Calculated properties

With LAK with a full core hole on r2SCAN geometries, we obtain for an O atom (of a hydroxyl; neighbours Zn at 2.01 Å (which has 4 O), Zn at 2.12 Å (4 O), In at 2.14 Å (5 O); H at 1.011 Å; 1.01 Å from the defect) at interstitial H (charge +1; as a hydroxyl; nearest metals Zn at 2.3 Å, Zn at 2.4 Å, Zn at 2.4 Å, In at 2.5 Å and Zn at 2.6 Å) in In-Ga-Zn oxide (amorphous, 1:1:4 metal atomic ratio) (remark: such values missed their lab check; a learned potential made the glass; includes a lasting rearrangement of the glass) an O K-edge absorption onset shift relative to the same atom without the defect of 1.75 eV and an O K-edge absorption centroid shift relative to the same atom without the defect of 1.51 eV.
With LAK with a full core hole on r2SCAN geometries, we obtain for an O atom (neighbours Zn at 1.99 Å (which has 4 O), In at 2.08 Å (5 O), In at 2.08 Å (5 O); 2.75 Å from the defect) at an O vacancy (charge 0; the missing O was bonded to 1 In and 2 Ga; nearest metals Ga at 1.6 Å, Ga at 1.6 Å, In at 2.1 Å, Zn at 3.2 Å and In at 3.2 Å) in In-Ga-Zn oxide (amorphous, 2:1:1 metal atomic ratio) (remark: such values missed their lab check; a learned potential made the glass) an O K-edge absorption onset shift relative to the same atom without the defect of -0.43 eV and an O K-edge absorption centroid shift relative to the same atom without the defect of -0.20 eV.
Calculations on an O atom (neighbours Zn at 1.98 Å (which has 4 O), Zn at 2.03 Å (4 O), In at 2.15 Å (5 O), In at 2.28 Å (4 O); 2.82 Å from the defect) at an O vacancy (charge 0; the missing O was bonded to 2 In and 2 Zn; nearest metals In at 2.1 Å, Zn at 2.1 Å, Zn at 2.6 Å, In at 3.2 Å and In at 3.5 Å) in amorphous In-Ga-Zn oxide (In:Ga:Zn = 4:2:3) with r2SCAN with a full core hole (remark: such values missed their lab check; a learned potential made the glass; it may ionize in a larger cell; includes a lasting rearrangement of the glass) yield an O K-edge absorption onset shift relative to the same atom without the defect of -0.32 eV and an O K-edge absorption centroid shift relative to the same atom without the defect of -0.20 eV.
With LAK with a full core hole on r2SCAN geometries, we obtain for an O atom (of a hydroxyl; neighbours Ga at 1.91 Å (which has 5 O), In at 2.23 Å (6 O), Zn at 2.24 Å (6 O); H at 0.994 Å; 0.99 Å from the defect) at interstitial H (charge +1; as a hydroxyl; nearest metals Ga at 2.3 Å, Zn at 2.5 Å, In at 2.6 Å, In at 2.9 Å and Ga at 2.9 Å) in In-Ga-Zn oxide (amorphous, 1:3:6 metal atomic ratio) (remark: such values missed their lab check; a learned potential made the glass) an O K-edge absorption onset shift relative to the same atom without the defect of 2.07 eV and an O K-edge absorption centroid shift relative to the same atom without the defect of 1.20 eV.
With r2SCAN with half a core hole, we obtain for an O atom (of a hydroxyl; neighbours In at 2.22 Å (which has 5 O), In at 2.25 Å (6 O), In at 2.30 Å (5 O); H at 0.969 Å; 0.97 Å from the defect) at interstitial H (charge +1; as a hydroxyl; nearest metals In at 2.6 Å, In at 2.7 Å, In at 2.7 Å, Zn at 2.7 Å and Zn at 3.6 Å) in amorphous InGaZnO4 of low density (5.24 g/cm³) (remark: such values missed their lab check; a learned potential made the glass) an O K-edge absorption onset shift relative to the same atom without the defect of 2.38 eV and an O K-edge absorption centroid shift relative to the same atom without the defect of 1.43 eV.
With LAK with a full core hole on r2SCAN geometries, we obtain for an O atom (of a hydroxyl; neighbours In at 2.15 Å (which has 6 O), In at 2.24 Å (5 O), In at 2.36 Å (6 O); H at 1.065 Å; 1.06 Å from the defect) at interstitial H (charge +1; as a hydroxyl; nearest metals In at 2.6 Å, In at 2.6 Å, In at 2.7 Å, In at 2.8 Å and In at 2.8 Å) in non-crystalline In-Zn oxide of metal composition In:Zn = 1:1 (remark: such values missed their lab check; a learned potential made the glass; includes a lasting rearrangement of the glass) an O K-edge absorption onset shift relative to the same atom without the defect of 1.03 eV and an O K-edge absorption centroid shift relative to the same atom without the defect of 0.76 eV.
With r2SCAN with half a core hole, we obtain for an O atom (neighbours In at 2.17 Å (which has 4 O), In at 2.20 Å (6 O), In at 2.21 Å (5 O), In at 2.42 Å (5 O); 2.63 Å from the defect) at an O vacancy (charge 0; the missing O was bonded to 3 In; nearest metals In at 1.8 Å, In at 2.2 Å, In at 2.3 Å, In at 2.8 Å and Ga at 3.8 Å) in amorphous In-Ga oxide (In:Ga = 3:1) (remark: such values missed their lab check; a learned potential made the glass) an O K-edge absorption onset shift relative to the same atom without the defect of -0.63 eV and an O K-edge absorption centroid shift relative to the same atom without the defect of -0.43 eV.
With r2SCAN with a full core hole, we obtain for an O atom (neighbours Ga at 1.92 Å (which has 4 O), In at 2.12 Å (5 O), In at 2.15 Å (5 O); 2.53 Å from the defect) at an O vacancy (charge 0; the missing O was bonded to 3 Ga; nearest metals Ga at 1.5 Å, Ga at 1.7 Å, Ga at 2.5 Å, In at 3.0 Å and Ga at 3.3 Å) in non-crystalline In-Ga oxide of metal composition In:Ga = 1:1 (remark: such values missed their lab check; a learned potential made the glass) an O K-edge absorption onset shift relative to the same atom without the defect of 0.06 eV and an O K-edge absorption centroid shift relative to the same atom without the defect of -0.03 eV.
With r2SCAN with a full core hole, we obtain for an O atom (neighbours Ga at 1.87 Å (which has 4 O), Ga at 1.92 Å (3 O), In at 2.09 Å (5 O); 2.3 Å from the defect) at an O vacancy (charge 0; the missing O was bonded to 1 In, 1 Ga and 1 Zn; nearest metals Ga at 1.4 Å, Zn at 1.6 Å, In at 2.4 Å, Ga at 3.1 Å and In at 3.4 Å) in In-Ga-Zn oxide (amorphous, 1:3:2 metal atomic ratio) (remark: such values missed their lab check; a learned potential made the glass) an O K-edge absorption onset shift relative to the same atom without the defect of -0.71 eV and an O K-edge absorption centroid shift relative to the same atom without the defect of -0.38 eV.
With r2SCAN with half a core hole, we obtain for an O atom (neighbours Ga at 1.95 Å (which has 3 O), Ga at 1.97 Å (5 O), Ga at 2.00 Å (4 O), Ga at 2.10 Å (5 O); 2.22 Å from the defect) at an O vacancy (charge 0; the missing O was bonded to 3 Ga; nearest metals Ga at 1.6 Å, Ga at 1.6 Å, Ga at 1.9 Å, Ga at 3.4 Å and Ga at 3.5 Å) in amorphous Ga2O3 (remark: such values missed their lab check; a learned potential made the glass) an O K-edge absorption onset shift relative to the same atom without the defect of -1.16 eV and an O K-edge absorption centroid shift relative to the same atom without the defect of -0.49 eV.
With r2SCAN with a full core hole, we obtain for an O atom (of a hydroxyl; neighbours In at 2.21 Å (which has 6 O), In at 2.32 Å (6 O), In at 2.34 Å (5 O); H at 0.993 Å; 0.99 Å from the defect) at interstitial H (charge +1; as a hydroxyl; nearest metals In at 2.5 Å, Ga at 2.7 Å, In at 2.7 Å, In at 2.9 Å and Ga at 2.9 Å) in In-Ga-Zn oxide (amorphous, 2:1:2 metal atomic ratio) (remark: such values missed their lab check; a learned potential made the glass) an O K-edge absorption onset shift relative to the same atom without the defect of 1.54 eV and an O K-edge absorption centroid shift relative to the same atom without the defect of 1.06 eV.
With r2SCAN with half a core hole, we obtain for an O atom (neighbours Ga at 1.85 Å (which has 4 O), Zn at 1.97 Å (4 O), In at 2.11 Å (5 O), Zn at 2.46 Å (3 O); 3.19 Å from the defect) at an O vacancy (charge 0; the missing O was bonded to 2 In and 2 Zn; nearest metals Zn at 1.7 Å, Zn at 1.8 Å, In at 2.4 Å, In at 2.7 Å and Zn at 2.7 Å) in In-Ga-Zn oxide (amorphous, 5:1:3 metal atomic ratio) (remark: such values missed their lab check; a learned potential made the glass) an O K-edge absorption onset shift relative to the same atom without the defect of -0.54 eV and an O K-edge absorption centroid shift relative to the same atom without the defect of -0.07 eV.
With LAK with a full core hole on r2SCAN geometries, we obtain for an O atom (neighbours Ga at 1.85 Å (which has 4 O), Zn at 2.03 Å (4 O), In at 2.12 Å (5 O); 3.22 Å from the defect) at an O vacancy (charge 0; the missing O was bonded to 3 In; nearest metals In at 1.3 Å, In at 2.2 Å, In at 3.0 Å, Zn at 3.3 Å and In at 3.3 Å) in In-Ga-Zn oxide (amorphous, 5:1:6 metal atomic ratio) (remark: such values missed their lab check; a learned potential made the glass; includes a lasting rearrangement of the glass) an O K-edge absorption onset shift relative to the same atom without the defect of -0.46 eV and an O K-edge absorption centroid shift relative to the same atom without the defect of 0.22 eV.
With r2SCAN with half a core hole, we obtain for an O atom (neighbours In at 2.13 Å (which has 6 O), In at 2.15 Å (6 O), In at 2.16 Å (6 O), Zn at 2.28 Å (3 O); 3.62 Å from the defect) at an O vacancy (charge 0; the missing O was bonded to 1 In and 3 Zn; nearest metals Zn at 1.7 Å, Zn at 1.9 Å, In at 2.2 Å, Zn at 2.4 Å and Zn at 3.1 Å) in amorphous In-Zn oxide (In:Zn = 1:3) (remark: such values missed their lab check; a learned potential made the glass; it may ionize in a larger cell) an O K-edge absorption onset shift relative to the same atom without the defect of -0.53 eV and an O K-edge absorption centroid shift relative to the same atom without the defect of -0.22 eV.
Calculations on an O atom (neighbours In at 2.07 Å (which has 4 O), In at 2.13 Å (4 O), In at 2.26 Å (5 O), In at 2.29 Å (5 O); 3.95 Å from the defect) at an O vacancy (charge +2; the missing O was bonded to 4 In; nearest metals In at 2.2 Å, In at 2.3 Å, In at 2.3 Å, In at 2.7 Å and In at 3.6 Å) in amorphous In2O3 with LAK with a full core hole on r2SCAN geometries (remark: such values missed their lab check; a learned potential made the glass; includes a lasting rearrangement of the glass) yield an O K-edge absorption onset shift relative to the same atom without the defect of 0.03 eV and an O K-edge absorption centroid shift relative to the same atom without the defect of -0.22 eV.
Calculations on an O atom (neighbours Ga at 1.86 Å (which has 4 O), Ga at 1.96 Å (4 O), In at 2.27 Å (5 O), In at 2.57 Å (6 O); 2.08 Å from the defect) at an O vacancy (charge 0; the missing O was bonded to 1 In, 2 Ga and 1 Zn; nearest metals In at 1.7 Å, Ga at 2.0 Å, Zn at 2.1 Å, Ga at 2.2 Å and In at 3.7 Å) in In-Ga-Zn oxide (amorphous, 3:1:2 metal atomic ratio) with LAK with a full core hole on r2SCAN geometries (remark: such values missed their lab check; a learned potential made the glass; it may ionize in a larger cell) yield an O K-edge absorption onset shift relative to the same atom without the defect of -0.24 eV and an O K-edge absorption centroid shift relative to the same atom without the defect of -0.39 eV.
With r2SCAN with a full core hole, we obtain for an O atom (neighbours In at 2.12 Å (which has 6 O), In at 2.14 Å (6 O), In at 2.18 Å (5 O), In at 2.28 Å (4 O); 3.66 Å from the defect) at an O vacancy (charge 0; the missing O was bonded to 3 In; nearest metals In at 1.7 Å, In at 2.0 Å, In at 2.6 Å, Zn at 3.3 Å and In at 3.6 Å) in amorphous In-Ga-Zn oxide (In:Ga:Zn = 3:1:1) (remark: such values missed their lab check; a learned potential made the glass) an O K-edge absorption onset shift relative to the same atom without the defect of -0.08 eV and an O K-edge absorption centroid shift relative to the same atom without the defect of 0.01 eV.
Calculations on an O atom (of a hydroxyl; neighbours Zn at 2.02 Å (which has 5 O), Zn at 2.19 Å (4 O), In at 2.21 Å (5 O); H at 0.978 Å; 0.98 Å from the defect) at interstitial H (charge +1; as a hydroxyl; nearest metals Zn at 2.3 Å, Ga at 2.5 Å, In at 2.7 Å, Zn at 2.8 Å and Ga at 3.0 Å) in amorphous In-Ga-Zn oxide (In:Ga:Zn = 1:2:1) with r2SCAN with a full core hole (remark: such values missed their lab check; a learned potential made the glass; includes a lasting rearrangement of the glass) yield an O K-edge absorption onset shift relative to the same atom without the defect of 1.98 eV and an O K-edge absorption centroid shift relative to the same atom without the defect of 0.82 eV.